{"compound": "VMoCo2Si2", "space_group": "No. 31", "system": "(001)-plane biaxial strain: -1.5%", "method": "PET-MAD-S 1.6 (machine-learned potential)", "energy relative to the unstrained cell [meV/atom]": 7.179, "mean in-plane stress, positive in tension [GPa]": -6.482}